Computed values

With DFT (r2SCAN), we obtain for orthorhombic HfY2O5 (space group Cmcm) (+2.4% biaxial strain in the (001) plane) a hole eff. mass (directional harmonic avg.) of 1.759 m_0, an E_strained − E_unstrained of 16.21 meV per atom and an average of the two in-plane principal stresses (tension taken as positive) of 7.006 GPa.
With DFT (PBEsol), we obtain for Li2MgCdP2 (space group P-4m2) a D_calc of 3.260 g/cc, an average nearest-neighbour interatomic distance of 2.593 Å, a unit-cell edge length a of 4.249 Å, a cell parameter along the c axis of 5.995 Å and a mean bond length between the P site and its 8 nearest neighbours of 2.600 Å.